First-principles data

DFT-r2SCAN predicts that the (11-1) surface of Be<sub>2</sub>Sn<sub>2</sub>As<sub>3</sub>P (C2) has a surface energy σ of 0.86 J/m2.
DFT-r2SCAN predicts that the (20-1) surface of RhPt<sub>2</sub>Bi<sub>4</sub> (C2/m) has a surface energy σ of 0.46 J/m2.
DFT-r2SCAN gives the (22-1) surface of CaMg<sub>15</sub>Te<sub>8</sub>S<sub>8</sub> (C2) a surface energy σ of 0.49 J/m2.
DFT-r2SCAN gives the (10-11) surface of Gd<sub>3</sub>WO<sub>6</sub>(BO<sub>3</sub>) (P6<sub>3</sub>) a surface energy σ of 1.10 J/m2.
r²SCAN+rVV10 gives the (101) surface of BaCaBi<sub>3</sub> (Pnna) a surface energy σ of 0.54 J/m2.
r²SCAN+rVV10 predicts that the (22-1) surface of realgar (As4S4) (P21/c) has a surface energy σ of 0.19 J/m2.
r²SCAN+rVV10 gives the (110) surface of La16Pd15SnSb32 (I-42m) a surface energy σ of 1.02 J/m2.
r²SCAN+rVV10 predicts that the (11-1) surface of Zn<sub>2</sub>Si<sub>2</sub>AsP<sub>3</sub> (C2) has a surface energy σ of 1.07 J/m2.
DFT-r2SCAN predicts that the (11-1) surface of SrP3 (C2/m) has a surface energy σ of 0.74 J/m2.
r²SCAN+rVV10 gives the (001) surface of scheelite-type YAsO<sub>4</sub> a surface energy σ of 1.12 J/m2.
r²SCAN+rVV10 gives the (20-1) surface of Ag<sub>2</sub>In<sub>2</sub>SiSe<sub>6</sub> (Cc) (remark: perhaps lowered by a distortion) a surface energy σ of 0.54 J/m2.
DFT-PBEsol gives the (10-11) surface of Ti3SiN2 (P63/mmc) a surface energy σ of 2.03 J/m2.